Computed values

CNTi2 (P4/mmm, tetragonal) by PBEsol with the coupling to phonons → Sommerfeld coefficient γ 4.33 mJ/(mol K²)
Ta2GaC MAX phase (P63/mmc) by PBEsol with the coupling to phonons → Sommerfeld coefficient γ 5.10 mJ/(mol K²)